First-principles data

We ran LDA on trigonal Bi2Pb7 (P-31m, No. 162) (-0.8% (0001) biaxial strain) (remark: doubtful: the k-mesh, or the interpolation on it, may be too coarse) and found that its density of states within about 0.2 eV of the Fermi level is 0.601 states/eV per atom, its energy relative to the unstrained cell is 0.740 meV/atom and its mean in-plane stress, positive in tension is -0.524 GPa.

We ran r²SCAN on trigonal N4Ta2TiV (P3m1, No. 156) (with the lattice vectors of VRu2TiN4) and found that its density of states within about 0.2 eV of the Fermi level is 0.404 states/eV per atom.

We ran revTPSS on tetragonal Al5BiN2P2 (I-4m2, No. 119) (remark: doubtful) and found that its density of states within about 0.2 eV of the Fermi level is 0.264 states/eV per atom.

We ran PBEsol on Fe3PtNi4 (C2/m) (-4.5% biaxial strain in the (010) plane) and found that its density of states within about 0.2 eV of the Fermi level is 0.796 states/eV per atom, its spin polarisation near the Fermi level is -50.25 %, its largest spin moment on one atom is 2.732 μB, its energy relative to the unstrained cell is 43.25 meV/atom and its mean in-plane stress, positive in tension is -14.65 GPa.

We ran rev-vdW-DF2 on orthorhombic As2B2NSb (Imm2, No. 44) (under 2 GPa pressure) and found that its density of states within about 0.2 eV of the Fermi level is 0.248 states/eV per atom.

When tetragonal FeIn5Ru4 (P4/mmm, No. 123) (under 10 GPa pressure) is calculated with LDA, the density of states within about 0.2 eV of the Fermi level is 1.101 states/eV per atom, the spin polarisation near the Fermi level is -25.98 % and the largest spin moment on one atom is 1.739 μB.

When tetragonal Al4CoIr2Ni (P4/mmm, No. 123) is calculated with OFR2, the density of states within about 0.2 eV of the Fermi level is 0.393 states/eV per atom.

When CoPd2Zn (P4mm) (-0.75% biaxial strain in the (001) plane) is calculated with PBEsol, the density of states within about 0.2 eV of the Fermi level is 0.796 states/eV per atom, the mean Fermi velocity is 3.204 10⁵ m/s, the spin polarisation near the Fermi level is -52.60 %, the largest spin moment on one atom is 1.587 μB, the magnetocrystalline anisotropy (positive for an easy axis) is 0.081 meV/atom and the magnetocrystalline anisotropy per volume (positive for an easy axis) is 0.989 MJ/m³.

When tetragonal BPt (I4/mmm, No. 139) is calculated with r²SCAN, the density of states within about 0.2 eV of the Fermi level is 0.091 states/eV per atom.

We ran PBEsol+SOC on Ce2MoO6 (I-42m) and found that its density of states within about 0.2 eV of the Fermi level is 1.589 states/eV per atom, its largest spin moment on one atom is 0.716 μB and its largest orbital moment on one atom, in size is 0.821 μB.

When cubic GaRu2Ti (Fm-3m, No. 225) (with the lattice vectors of TiCo2Ga) is calculated with rSCAN, the density of states within about 0.2 eV of the Fermi level is 0.758 states/eV per atom and the mean Fermi velocity is 3.860 10⁵ m/s.

When cubic IrMn3 (Pm-3m, No. 221) is calculated with rSCAN, the density of states within about 0.2 eV of the Fermi level is 0.989 states/eV per atom, the mean Fermi velocity is 2.935 10⁵ m/s, the spin polarisation near the Fermi level is -29.63 % and the largest spin moment on one atom is 3.792 μB. When it is measured, the ordered moment is 2.6 μB (L12 (AuCu3 type), for Mn).